Compound & Symmetry & System & Theory & Remark & Result \\
\hline
Rh & Fm$\bar{3}$m & hop of a single Sb impurity into an adjacent Rh vacancy, jump distance 2.69 Å, fractional displacement (0, 0.5, 0.5) & r²SCAN + a wind-force scattering model & this method missed its lab check; its sign is often wrong in transition metals & electron-wind coefficient K = Z*$_{wind}$ ρ for current along the jump (negative for a push along the electron flow) 84 uOhm cm \\
Al & Fm-3m & jump of one solute Nb atom into a neighboring Al vacancy, 2.83 Å jump with fractional vector 0, 0.5, 0.5 & LAK + a wind-force scattering model & the same calculation in r2SCAN missed its lab check & electron-wind coefficient K = Z*$_{wind}$ ρ for current along the jump (negative for a push along the electron flow) -1215 uOhm cm \\
Al2Y & Fd-3m & jump of one host Al atom into a neighboring Al vacancy, 2.78 Å jump with fractional vector 0, -0.25, 0.25 & RPBE + a wind-force scattering model & the same calculation in r2SCAN missed its lab check; its sign is often wrong in transition metals & electron-wind coefficient K = Z*$_{wind}$ ρ for current along the jump (negative for a push along the electron flow) -208 uOhm cm \\
Ta & Im$\bar{3}$m & hop of a single Zr impurity into an adjacent Ta vacancy, jump distance 2.86 Å, fractional displacement (0.5, 0.5, 0.5) & r²SCAN + a wind-force scattering model & this method missed its lab check; its sign is often wrong in transition metals & electron-wind coefficient K = Z*$_{wind}$ ρ for current along the jump (negative for a push along the electron flow) 88 uOhm cm \\
W5Si3 & I4/mcm & jump of one host W atom into a neighboring W vacancy, 2.47 Å jump with fractional vector 0, 0, -0.5, from the 4b W site to an equivalent one & LAK + a wind-force scattering model & the same calculation in r2SCAN missed its lab check; its sign is often wrong in transition metals & electron-wind coefficient K = Z*$_{wind}$ ρ for current along the jump (negative for a push along the electron flow) -78 uOhm cm \\
HfSi$_2$ & Cmcm & single Si self-diffusion hop by the vacancy mechanism, migration path of length 3.4 Å and fractional vector [0, -0.2, -0.5], initial site Si 4c with closest neighbor Si at 2.58 Å, final site Si 4c with closest neighbor Si at 2.39 Å & LAK + a wind-force scattering model & the same calculation in r2SCAN missed its lab check; its sign is often wrong in transition metals & electron-wind coefficient K = Z*$_{wind}$ ρ for current along the jump (negative for a push along the electron flow) -58 uOhm cm \\
Ru & P6$_3$/mmc & hop of a single Sn impurity into an adjacent Ru vacancy, jump distance 2.7 Å, fractional displacement (1, 1, 0) & r²SCAN + a wind-force scattering model & this method missed its lab check; its sign is often wrong in transition metals & electron-wind coefficient K = Z*$_{wind}$ ρ for current along the jump (negative for a push along the electron flow) 83 uOhm cm \\
Al2Ti & Cmmm & jump of one host Al atom into a neighboring Al vacancy, 2.88 Å jump with fractional vector 0, -0.17, 0.5, from the 2b Al site to the 4j Al site, with the a axis shorter than b & LAK + a wind-force scattering model & the same calculation in r2SCAN missed its lab check; the scattering model may not suit this case; its sign is often wrong in transition metals & electron-wind coefficient K = Z*$_{wind}$ ρ for current along the jump (negative for a push along the electron flow) -54 uOhm cm \\
RuSi & Pm-3m & jump of one host Ru atom into a neighboring Ru vacancy, 2.91 Å jump with fractional vector 1, 0, 0 & PBEsol + a wind-force scattering model & the same calculation in r2SCAN missed its lab check; its sign is often wrong in transition metals & electron-wind coefficient K = Z*$_{wind}$ ρ for current along the jump (negative for a push along the electron flow) -405 uOhm cm \\
Au & Fm$\bar{3}$m & hop of a single Ag impurity into an adjacent Au vacancy, jump distance 2.92 Å, fractional displacement (0, 0.5, 0.5) & RPBE + a wind-force scattering model & the same calculation in r2SCAN missed its lab check; the calculated sign isn't robust & electron-wind coefficient K = Z*$_{wind}$ ρ for current along the jump (negative for a push along the electron flow) -16 uOhm cm \\
Pt$_2$Si & I4/mmm & single Pt self-diffusion hop by the vacancy mechanism, jump distance 2.98 Å, fractional displacement (0, 0, -0.5) & RPBE + a wind-force scattering model & the same calculation in r2SCAN missed its lab check; the scattering model may not suit this case; the calculated sign isn't robust; its sign is often wrong in transition metals; the jump passes through an intermediate minimum & electron-wind coefficient K = Z*$_{wind}$ ρ for current along the jump (negative for a push along the electron flow) 14 uOhm cm \\
Ir & Fm$\bar{3}$m & hop of a single Ge impurity into an adjacent Ir vacancy, jump distance 2.72 Å, fractional displacement (0, 0.5, 0.5) & r²SCAN + a wind-force scattering model & this method missed its lab check; its sign is often wrong in transition metals & electron-wind coefficient K = Z*$_{wind}$ ρ for current along the jump (negative for a push along the electron flow) 42 uOhm cm \\
W & Im$\bar{3}$m & hop of a single Fe impurity into an adjacent W vacancy, jump distance 2.74 Å, fractional displacement (0.5, 0.5, 0.5) & r²SCAN + a wind-force scattering model & this method missed its lab check; its sign is often wrong in transition metals & electron-wind coefficient K = Z*$_{wind}$ ρ for current along the jump (negative for a push along the electron flow) -82 uOhm cm \\
CaSi & Cmcm & single Ca self-diffusion hop by the vacancy mechanism, jump distance 3.83 Å, fractional displacement (-0.5, -0.22, -0.5) & r²SCAN + a wind-force scattering model & this method missed its lab check; the calculated sign isn't robust & electron-wind coefficient K = Z*$_{wind}$ ρ for current along the jump (negative for a push along the electron flow) 20 uOhm cm; electromigration wind-force coefficient K, Z*$_{wind}$ × ρ, with j ∥ a (negative = force in the direction of electron flow) 2 uOhm cm; effective wind charge number times resistivity, K, current along the b axis (negative if the atom is pushed with the electrons) 35 uOhm cm; electromigration wind coefficient K, ρ × Z*$_{wind}$, with j ∥ c (negative = force in the direction of electron flow) 20 uOhm cm \\
AlHf & Cmcm & single Hf self-diffusion hop by the vacancy mechanism, jump distance 3.25 Å, fractional displacement (1, 0, 0) & r²SCAN + a wind-force scattering model & this method missed its lab check; its sign is often wrong in transition metals & electron-wind coefficient K = Z*$_{wind}$ ρ for current along the jump (negative for a push along the electron flow) 69 uOhm cm \\
CuAl2 & I4/mcm & jump of one host Cu atom into a neighboring Cu vacancy, 2.4 Å jump with fractional vector 0, 0, -0.5 & PBEsol + a wind-force scattering model & the same calculation in r2SCAN missed its lab check & electron-wind coefficient K = Z*$_{wind}$ ρ for current along the jump (negative for a push along the electron flow) -155 uOhm cm \\
AlZr & Cmcm & single Al self-diffusion hop by the vacancy mechanism, jump distance 4.27 Å, fractional displacement (0, 0, 1) & PBEsol + a wind-force scattering model & the same calculation in r2SCAN missed its lab check; not relaxed in its magnetic state; another atom leaves its site on the way; the calculated sign isn't robust; its sign is often wrong in transition metals & electron-wind coefficient K = Z*$_{wind}$ ρ for current along the jump (negative for a push along the electron flow) -16 uOhm cm \\
Mo & Im$\bar{3}$m & hop of a single Rh impurity into an adjacent Mo vacancy, jump distance 2.73 Å, fractional displacement (0.5, 0.5, 0.5) & PBEsol + a wind-force scattering model & the same calculation in r2SCAN missed its lab check; its sign is often wrong in transition metals & electron-wind coefficient K = Z*$_{wind}$ ρ for current along the jump (negative for a push along the electron flow) -202 uOhm cm \\
AlRe$_2$ & I4/mmm & single Re self-diffusion hop by the vacancy mechanism, jump distance 3.24 Å, fractional displacement (0, 0, 0.34) & LAK + a wind-force scattering model & the same calculation in r2SCAN missed its lab check; its sign is often wrong in transition metals & electron-wind coefficient K = Z*$_{wind}$ ρ for current along the jump (negative for a push along the electron flow) -734 uOhm cm \\
AlCu & C2/m & single Cu self-diffusion hop by the vacancy mechanism, Cu(4i) → Cu(4i), d = 2.63 Å, jump vector (-0.15, 0, -0.47) in units of a, b, c, β = 125°, nearest neighbor Al at 2.38 Å from the initial site and 2.49 Å from the final site & LAK + a wind-force scattering model & the same calculation in r2SCAN missed its lab check & electron-wind coefficient K = Z*$_{wind}$ ρ for current along the jump (negative for a push along the electron flow) -84 uOhm cm \\
WSi$_2$ & I4/mmm & single W self-diffusion hop by the vacancy mechanism, jump distance 3.21 Å, fractional displacement (0, -1, 0) & r²SCAN + a wind-force scattering model & this method missed its lab check; the scattering model may not suit this case; its sign is often wrong in transition metals & electron-wind coefficient K = Z*$_{wind}$ ρ for current along the jump (negative for a push along the electron flow) -2790 uOhm cm \\
TiSi & Pnma & jump of one host Ti atom into a neighboring Ti vacancy, 3.19 Å jump with fractional vector -0.35, 0.5, 0.26 & LAK + a wind-force scattering model & the same calculation in r2SCAN missed its lab check; may be far off, as the crystal has few carriers; its sign is often wrong in transition metals & electron-wind coefficient K = Z*$_{wind}$ ρ for current along the jump (negative for a push along the electron flow) -131 uOhm cm \\
HfSi & Pnma & single Si self-diffusion hop by the vacancy mechanism, jump distance 3.63 Å, fractional displacement (0.5, 0, -0.22) & PBEsol + a wind-force scattering model & the same calculation in r2SCAN missed its lab check; its sign is often wrong in transition metals & electron-wind coefficient K = Z*$_{wind}$ ρ for current along the jump (negative for a push along the electron flow) 91 uOhm cm \\
Al$_3$Ni$_2$ & P$\bar{3}$m1 & single Ni self-diffusion hop by the vacancy mechanism, jump distance 4.15 Å, fractional displacement (0.33, 0.67, 0.71) & PBEsol + a wind-force scattering model & the same calculation in r2SCAN missed its lab check; its sign is often wrong in transition metals; the jump passes through an intermediate minimum & electron-wind coefficient K = Z*$_{wind}$ ρ for current along the jump (negative for a push along the electron flow) -286 uOhm cm \\